{"compound": "ordered Mg0.25Cd0.25Zn0.5Te (11-20)", "space_group": "#156", "system": "8.8 Å thick", "method": "DFT (LDA)", "electron affinity [eV]": 3.6}
{"compound": "Mg2Zn2Se3Te", "space_group": "Cm", "system": "(010) surface, 6.3 Å film", "method": "r²SCAN+D3(BJ)", "electron affinity [eV]": 3.2}
{"compound": "Ca3W2N6", "system": "(101)-oriented slab, roughly 8 angstroms thick, using the ordered phase's crystallographic axes, outermost nitrogen atoms replaced by arsenic", "method": "DFT-PBEsol", "electron affinity [eV]": 4.3}
{"compound": "Ag2SiTe3", "space_group": "Cmc21", "system": "(010) surface, 11.4 Å film", "method": "mTASK", "electron affinity [eV]": 3.5}
{"compound": "caesium borohydride (CsBH4)", "space_group": "#216", "system": "(001) surface, 3.6 Å thick", "method": "HISS", "electron affinity [eV]": 0.8}
{"compound": "AcOH (10-10)", "space_group": "#166", "system": "3.6 Å thick", "method": "DFT (LDA)", "electron affinity [eV]": 2.4}
{"compound": "Rb2MnHgCl6", "space_group": "Fm-3m", "system": "(100) surface, 10.8 Å film", "method": "HISS", "remark": "not the ground state", "electron affinity [eV]": 4.7}
{"compound": "CaAgBi", "space_group": "P63mc", "system": "(10-10) surface, 4.2 Å film", "method": "HSEsol", "electron affinity [eV]": 3.4}
{"compound": "GaAl4P2As3", "space_group": "I-4m2", "system": "(100) surface, 7.9 Å film", "method": "DFT-r2SCAN", "electron affinity [eV]": 4.1}
{"compound": "sodium azide (NaN3)", "space_group": "#166", "system": "(10-10) surface, 5.3 Å thick", "method": "DFT (LDA)", "electron affinity [eV]": 2.4}
{"compound": "KSrSb (10-10)", "space_group": "#194", "system": "5.0 Å thick", "method": "r²SCAN+D3(BJ)-ATM+SOC", "electron affinity [eV]": 3.3}
{"compound": "AlSiO3", "space_group": "P-31m", "system": "(10-10) surface, 4.1 Å film", "method": "HISS", "electron affinity [eV]": 1.8}
{"compound": "Ta2MoSi2 (100)", "space_group": "#127", "system": "6.5 Å thick", "method": "DFT-r2SCAN", "electron affinity [eV]": 4.4}
{"compound": "RbMgAgTe2", "space_group": "I-4m2", "system": "(100) surface, 13.4 Å film", "method": "HISS+SOC", "electron affinity [eV]": 2.5}
{"compound": "zirconium diphosphate (ZrP2O7)", "space_group": "#58", "system": "(001) surface, 8.2 Å thick", "method": "r²SCAN+rVV10", "electron affinity [eV]": 5.2}
{"compound": "silicon (Si)", "space_group": "#11", "system": "(010) surface, H-capped slab of thickness 7.7 Å", "method": "DFT (LDA)", "electron affinity [eV]": 3.3}